DFT results

* rutile TiO2 with 2 Al for Ti and 1 O vacancy in 16 formula units, lowest arrangement found, (001) film at +2% biaxial strain, space group Cm, the ideal rutile cell's axes a ≤ b, single domain at 0 K and fixed strain: r2SCAN+rVV10 with PBEsol's Born charges and ε∞ (remark: this method missed its lab check; the rutile cell can't hold a distortion that may lower it; a very soft mode makes the permittivity uncertain normal to the film; the cell is polar, so this may be a frozen ferroelectric's response; undoped rutile TiO2 comes out much too soft) smallest principal component of the static permittivity tensor 87.1, middle eigenvalue of the static dielectric tensor 111, highest principal value of the static permittivity tensor 550
* perovskite (BaTiO3)_8 containing 4 substitutional Zr at Ti positions, one quasi-random cell, stress-free, space group Cc, pseudocubic axes a ≤ b ≤ c, single domain at 0 K and fixed strain: DFT-PBEsol (remark: the same calculation in r2SCAN+rVV10 missed its lab check; the cell is polar, so this may be a frozen ferroelectric's response) smallest principal component of the static permittivity tensor 73.7, middle eigenvalue of the static dielectric tensor 86.3, highest principal value of the static permittivity tensor 95.3
* superlattice built from repeated rutile TiO2/HfO2 (001) bilayers, 7 and 1 cation planes in turn, stress-free, space group Pmna, the ideal rutile cell's axes a ≤ b, single domain at 0 K and fixed strain: r2SCAN+rVV10 with PBEsol's Born charges and ε∞ (remark: this method missed its lab check; undoped rutile TiO2 comes out much too soft) smallest principal component of the static permittivity tensor 147, middle eigenvalue of the static dielectric tensor 157, highest principal value of the static permittivity tensor 259
* perovskite (SrHfO3)_8 cell with Al occupying 1 and Ta occupying 1 of the Hf positions, lowest arrangement found, stress-free, space group P-1, pseudocubic axes a ≤ b ≤ c, single domain at 0 K and fixed strain: DFT-PBEsol (remark: the same calculation in r2SCAN+rVV10 missed its lab check) smallest principal component of the static permittivity tensor 28.6, middle eigenvalue of the static dielectric tensor 30.4, highest principal value of the static permittivity tensor 56.9
* superlattice built from repeated rutile TiO2/SiO2 (100) bilayers, alternating 5 and 1 cation planes, relaxed to zero stress, space group P2/m, ideal rutile axes, single-domain response at constant strain and 0 K: r2SCAN+rVV10 with PBEsol's Born charges and ε∞ (remark: this method missed its lab check; undoped rutile TiO2 comes out much too soft) smallest principal component of the static permittivity tensor 48.6, middle eigenvalue of the static dielectric tensor 86.6, highest principal value of the static permittivity tensor 176
* a (111) superlattice of perovskite SrTiO3 and CaTiO3, 1 and 1 cation planes in turn, stress-free, space group Pmn21, pseudocubic axes a ≤ b ≤ c, single domain at 0 K and fixed strain: r2SCAN+rVV10 with PBEsol's Born charges and ε∞ (remark: this method missed its lab check; functionals disagree over twofold along one direction; the cell is polar, so this may be a frozen ferroelectric's response; omits the quantum motion that keeps real SrTiO3 non-polar) smallest principal component of the static permittivity tensor 132, middle eigenvalue of the static dielectric tensor 327, highest principal value of the static permittivity tensor 670
* a (110) superlattice of rutile TiO2 and SnO2, 1 and 3 cation planes in turn, stress-free, space group Pm, the ideal rutile cell's axes a ≤ b, single domain at 0 K and fixed strain: r2SCAN+rVV10 with PBEsol's Born charges and ε∞ (remark: this method missed its lab check; undoped rutile TiO2 comes out much too soft) smallest principal component of the static permittivity tensor 15.8, middle eigenvalue of the static dielectric tensor 17.7, highest principal value of the static permittivity tensor 49.4
* perovskite SrTiO3 with 1 Zr for Ti in 4 formula units, stress-free, space group P1, pseudocubic axes a ≤ b ≤ c, single domain at 0 K and fixed strain: DFT (LDA) (remark: the same calculation in r2SCAN+rVV10 missed its lab check; the cell is polar, so this may be a frozen ferroelectric's response; omits the quantum motion that keeps real SrTiO3 non-polar) smallest principal component of the static permittivity tensor 54.4, middle eigenvalue of the static dielectric tensor 190, highest principal value of the static permittivity tensor 339